Calculated properties

According to r2SCAN+rVV10, CsSc12Si2Te12 (space group P-3m1) has a bulk elastic modulus of 62 GPa.